First-principles data

Compound; System; Functional; Remark; Result
amorphous In2O3; H on metal at an O vacancy holding one H (charge +1); LAK on r²SCAN geometries; "such values missed their lab check, which had only other elements; a learned potential made the glass; some sites include a lasting rearrangement of the glass"; "²H quadrupole coupling e²qQ/h (C_Q), average magnitude over 12 sites 0.047 MHz; ²H C_Q magnitude (min. of 12 sites) 0.028 MHz; max. absolute ²H QCC (C_Q, 12 sites) 0.068 MHz; spread (1 s.d.) in the absolute value of the nuclear quadrupole coupling constant C_Q of ²H among 12 sites 0.011 MHz"
amorphous InGaZnO4 of low density (4.75 g/cm³); "H on metal at an O vacancy holding one H (charge -1; with two electrons trapped on metals)"; LAK on r²SCAN geometries; "such values missed their lab check, which had only other elements; a learned potential made the glass; some sites may ionize in a larger cell; some sites aren't minima in HSE06; some sites include a lasting rearrangement of the glass; most sites are probably less stable than at charge +1"; "size of the quadrupole coupling C_Q of ²H (mean over the 4 sites where it's bonded to 1 In and 1 Ga) 0.082 MHz; size of the quadrupole coupling C_Q of ²H (mean over the 3 sites where it's bonded to 1 In and 1 Zn) 0.066 MHz"
a-In–Ga–Zn–O with cation ratio In:Ga:Zn = 2:3:1; hydroxyl's H at interstitial H (charge +1); HSE06 on r²SCAN geometries; "such values missed their lab check, which had only other elements; a learned potential made the glass; some sites include a lasting rearrangement of the glass"; "²H quadrupole coupling e²qQ/h (C_Q), average magnitude over 8 sites 0.250 MHz; ²H C_Q magnitude (min. of 8 sites) 0.193 MHz; max. absolute ²H QCC (C_Q, 8 sites) 0.280 MHz; spread (1 s.d.) in the absolute value of the nuclear quadrupole coupling constant C_Q of ²H among 8 sites 0.029 MHz"
a-In–Ga–Zn–O with cation ratio In:Ga:Zn = 4:2:3; H on metal at an O vacancy holding two H (charge 0); HSE06 on r²SCAN geometries; "such values missed their lab check, which had only other elements; a learned potential made the glass"; "²H quadrupole coupling e²qQ/h (C_Q), average magnitude over 10 sites 0.061 MHz; ²H C_Q magnitude (min. of 10 sites) 0.034 MHz; max. absolute ²H QCC (C_Q, 10 sites) 0.095 MHz; spread (1 s.d.) in the absolute value of the nuclear quadrupole coupling constant C_Q of ²H among 10 sites 0.020 MHz"
amorphous In-Zn-O with In:Zn = 1:3; H on metal at an O vacancy holding one H (charge +1); r²SCAN; "such values missed their lab check, which had only other elements; a learned potential made the glass; some sites aren't minima in HSE06; some sites include a lasting rearrangement of the glass"; "²H quadrupole coupling e²qQ/h (C_Q), average magnitude over 12 sites 0.056 MHz; ²H C_Q magnitude (min. of 12 sites) 0.036 MHz; max. absolute ²H QCC (C_Q, 12 sites) 0.090 MHz; spread (1 s.d.) in the absolute value of the nuclear quadrupole coupling constant C_Q of ²H among 12 sites 0.016 MHz; size of the quadrupole coupling C_Q of ²H (mean over the 6 sites where it's bonded to 1 In and 1 Zn) 0.058 MHz; size of the quadrupole coupling C_Q of ²H (mean over the 6 sites where it's bonded to 2 Zn) 0.053 MHz"
amorphous Ga-Zn-O with Ga:Zn = 1:2; "H on metal at an O vacancy holding one H (charge -1; with two electrons trapped on metals)"; LAK on r²SCAN geometries; "such values missed their lab check, which had only other elements; a learned potential made the glass; some sites may ionize in a larger cell; some sites include a lasting rearrangement of the glass; most sites are probably less stable than at charge +1"; "²H quadrupole coupling e²qQ/h (C_Q), average magnitude over 5 sites 0.072 MHz; ²H C_Q magnitude (min. of 5 sites) 0.052 MHz; max. absolute ²H QCC (C_Q, 5 sites) 0.092 MHz; spread (1 s.d.) in the absolute value of the nuclear quadrupole coupling constant C_Q of ²H among 5 sites 0.019 MHz"
amorphous In-Ga oxide (In:Ga = 2:1); hydroxyl's H at interstitial H (charge +1); HSE06 on r²SCAN geometries; "such values missed their lab check, which had only other elements; a learned potential made the glass; some sites include a lasting rearrangement of the glass"; "²H quadrupole coupling e²qQ/h (C_Q), average magnitude over 8 sites 0.215 MHz; ²H C_Q magnitude (min. of 8 sites) 0.156 MHz; max. absolute ²H QCC (C_Q, 8 sites) 0.276 MHz; spread (1 s.d.) in the absolute value of the nuclear quadrupole coupling constant C_Q of ²H among 8 sites 0.045 MHz; size of the quadrupole coupling C_Q of ²H (mean over the 3 sites where its O is bonded to 3 In) 0.216 MHz; mean magnitude of the ²H quadrupolar coupling constant C_Q over the 3 sites whose O is bonded to 1 In and 2 Ga 0.212 MHz"
amorphous In-Ga-Zn oxide (In:Ga:Zn = 1:3:6); hydroxyl's H at interstitial H (charge +1); r²SCAN; "such values missed their lab check, which had only other elements; a learned potential made the glass; some sites aren't minima in HSE06; some sites include a lasting rearrangement of the glass"; size of the quadrupole coupling C_Q of ²H (mean over the 3 sites where its O is bonded to 3 Zn) 0.195 MHz
amorphous In-Ga-Zn oxide (In:Ga:Zn = 1:2:1); hydroxyl's H at interstitial H (charge +1); HSE06 on r²SCAN geometries; "such values missed their lab check, which had only other elements; a learned potential made the glass; some sites include a lasting rearrangement of the glass"; "²H quadrupole coupling e²qQ/h (C_Q), average magnitude over 15 sites 0.256 MHz; ²H C_Q magnitude (min. of 15 sites) 0.183 MHz; max. absolute ²H QCC (C_Q, 15 sites) 0.311 MHz; spread (1 s.d.) in the absolute value of the nuclear quadrupole coupling constant C_Q of ²H among 15 sites 0.037 MHz"
amorphous Ga-Zn-O with Ga:Zn = 1:5; H on metal at an O vacancy holding one H (charge +1); LAK on r²SCAN geometries; "such values missed their lab check, which had only other elements; a learned potential made the glass; some sites include a lasting rearrangement of the glass"; "²H quadrupole coupling e²qQ/h (C_Q), average magnitude over 6 sites 0.062 MHz; ²H C_Q magnitude (min. of 6 sites) 0.037 MHz; max. absolute ²H QCC (C_Q, 6 sites) 0.096 MHz; spread (1 s.d.) in the absolute value of the nuclear quadrupole coupling constant C_Q of ²H among 6 sites 0.022 MHz"
a-In–Ga–Zn–O with cation ratio In:Ga:Zn = 3:1:1; H on metal at interstitial H (charge -1); LAK on r²SCAN geometries; "such values missed their lab check, which had only other elements; a learned potential made the glass; most sites include a lasting rearrangement of the glass; most sites probably have a lower form"; "²H quadrupole coupling e²qQ/h (C_Q), average magnitude over 16 sites 0.056 MHz; ²H C_Q magnitude (min. of 16 sites) 0.035 MHz; max. absolute ²H QCC (C_Q, 16 sites) 0.107 MHz; spread (1 s.d.) in the absolute value of the nuclear quadrupole coupling constant C_Q of ²H among 16 sites 0.020 MHz; size of the quadrupole coupling C_Q of ²H (mean over the 7 sites where it's bonded to 2 In) 0.048 MHz; size of the quadrupole coupling C_Q of ²H (mean over the 3 sites where it's bonded to 1 In and 1 Ga) 0.076 MHz"
a-In–Ga–Zn–O with cation ratio In:Ga:Zn = 3:1:2; H on metal at an O vacancy holding one H (charge +1); LAK on r²SCAN geometries; "such values missed their lab check, which had only other elements; a learned potential made the glass; some sites aren't minima in HSE06; some sites include a lasting rearrangement of the glass"; size of the quadrupole coupling C_Q of ²H (mean over the 7 sites where it's bonded to 1 In and 1 Zn) 0.050 MHz
a-In–Ga–Zn–O with cation ratio In:Ga:Zn = 10:1:1; "hydroxyl's H at interstitial H (charge -1; with two electrons trapped on metals)"; HSE06 on r²SCAN geometries; "such values missed their lab check, which had only other elements; a learned potential made the glass; most sites may ionize in a larger cell; some sites aren't minima in HSE06; most sites include a lasting rearrangement of the glass; most sites are probably less stable than at charge +1"; size of the quadrupole coupling C_Q of ²H (mean over the 7 sites where its O is bonded to 3 In) 0.260 MHz
a-In–Ga–Zn–O with cation ratio In:Ga:Zn = 4:1:1; H on metal at an O vacancy holding two H (charge 0); HSE06 on r²SCAN geometries; "such values missed their lab check, which had only other elements; a learned potential made the glass; some sites include a lasting rearrangement of the glass"; "²H quadrupole coupling e²qQ/h (C_Q), average magnitude over 8 sites 0.047 MHz; ²H C_Q magnitude (min. of 8 sites) 0.017 MHz; max. absolute ²H QCC (C_Q, 8 sites) 0.079 MHz; spread (1 s.d.) in the absolute value of the nuclear quadrupole coupling constant C_Q of ²H among 8 sites 0.022 MHz"
amorphous In-Zn-O with In:Zn = 1:1; hydroxyl's H at an O vacancy holding two H (charge +2); LAK on r²SCAN geometries; "such values missed their lab check, which had only other elements; a learned potential made the glass; some sites aren't minima in HSE06"; "²H quadrupole coupling e²qQ/h (C_Q), average magnitude over 4 sites 0.223 MHz; ²H C_Q magnitude (min. of 4 sites) 0.163 MHz; max. absolute ²H QCC (C_Q, 4 sites) 0.263 MHz; spread (1 s.d.) in the absolute value of the nuclear quadrupole coupling constant C_Q of ²H among 4 sites 0.044 MHz"
amorphous In-Zn-O with In:Zn = 1:2; H on metal at an O vacancy holding one H (charge +1); HSE06 on r²SCAN geometries; "such values missed their lab check, which had only other elements; a learned potential made the glass; some sites include a lasting rearrangement of the glass"; "²H quadrupole coupling e²qQ/h (C_Q), average magnitude over 6 sites 0.044 MHz; ²H C_Q magnitude (min. of 6 sites) 0.030 MHz; max. absolute ²H QCC (C_Q, 6 sites) 0.056 MHz; spread (1 s.d.) in the absolute value of the nuclear quadrupole coupling constant C_Q of ²H among 6 sites 0.010 MHz"
a-In–Ga–Zn–O with cation ratio In:Ga:Zn = 1:3:2; H on metal at an O vacancy holding one H (charge +1); HSE06 on r²SCAN geometries; "such values missed their lab check, which had only other elements; a learned potential made the glass"; "²H quadrupole coupling e²qQ/h (C_Q), average magnitude over 17 sites 0.063 MHz; ²H C_Q magnitude (min. of 17 sites) 0.033 MHz; max. absolute ²H QCC (C_Q, 17 sites) 0.091 MHz; spread (1 s.d.) in the absolute value of the nuclear quadrupole coupling constant C_Q of ²H among 17 sites 0.014 MHz; size of the quadrupole coupling C_Q of ²H (mean over the 4 sites where it's bonded to 2 Ga) 0.068 MHz; size of the quadrupole coupling C_Q of ²H (mean over the 4 sites where it's bonded to 1 Ga and 1 Zn) 0.078 MHz"
a-In–Ga–Zn–O with cation ratio In:Ga:Zn = 2:1:2; hydroxyl's H at an O vacancy holding two H (charge +2); r²SCAN; "such values missed their lab check, which had only other elements; a learned potential made the glass; some sites aren't minima in HSE06"; "²H quadrupole coupling e²qQ/h (C_Q), average magnitude over 4 sites 0.196 MHz; ²H C_Q magnitude (min. of 4 sites) 0.153 MHz; max. absolute ²H QCC (C_Q, 4 sites) 0.235 MHz; spread (1 s.d.) in the absolute value of the nuclear quadrupole coupling constant C_Q of ²H among 4 sites 0.036 MHz"
amorphous In-Ga-Zn oxide (In:Ga:Zn = 2:1:1); "hydroxyl's H at interstitial H (charge -1; with two electrons trapped on metals)"; LAK on r²SCAN geometries; "such values missed their lab check, which had only other elements; a learned potential made the glass; most sites may ionize in a larger cell; some sites aren't minima in HSE06; most sites include a lasting rearrangement of the glass; most sites are probably less stable than at charge +1"; "²H quadrupole coupling e²qQ/h (C_Q), average magnitude over 27 sites 0.233 MHz; ²H C_Q magnitude (min. of 27 sites) 0.088 MHz; max. absolute ²H QCC (C_Q, 27 sites) 0.301 MHz; spread (1 s.d.) in the absolute value of the nuclear quadrupole coupling constant C_Q of ²H among 27 sites 0.055 MHz; mean magnitude of the ²H quadrupolar coupling constant C_Q over the 5 sites whose O is bonded to 2 In and 1 Zn 0.254 MHz; size of the quadrupole coupling C_Q of ²H (mean over the 6 sites where its O is bonded to 3 In) 0.231 MHz"
a-In–Ga–Zn–O with cation ratio In:Ga:Zn = 1:1:2; "hydroxyl's H at interstitial H (charge -1; with two electrons trapped on metals)"; LAK on r²SCAN geometries; "such values missed their lab check, which had only other elements; a learned potential made the glass; some sites may ionize in a larger cell; some sites aren't minima in HSE06; most sites include a lasting rearrangement of the glass; most sites are probably less stable than at charge +1"; "²H quadrupole coupling e²qQ/h (C_Q), average magnitude over 21 sites 0.246 MHz; ²H C_Q magnitude (min. of 21 sites) 0.123 MHz; max. absolute ²H QCC (C_Q, 21 sites) 0.304 MHz; spread (1 s.d.) in the absolute value of the nuclear quadrupole coupling constant C_Q of ²H among 21 sites 0.051 MHz; size of the quadrupole coupling C_Q of ²H (mean over the 4 sites where its O is bonded to 1 In, 1 Ga and 1 Zn) 0.214 MHz; mean magnitude of the ²H quadrupolar coupling constant C_Q over the 9 sites whose O is bonded to 1 In and 2 Zn 0.251 MHz"
amorphous Ga-Zn oxide (Ga:Zn = 1:1); H on metal at an O vacancy holding one H (charge +1); LAK on r²SCAN geometries; "such values missed their lab check, which had only other elements; a learned potential made the glass; some sites include a lasting rearrangement of the glass"; "²H quadrupole coupling e²qQ/h (C_Q), average magnitude over 6 sites 0.070 MHz; ²H C_Q magnitude (min. of 6 sites) 0.055 MHz; max. absolute ²H QCC (C_Q, 6 sites) 0.109 MHz; spread (1 s.d.) in the absolute value of the nuclear quadrupole coupling constant C_Q of ²H among 6 sites 0.020 MHz"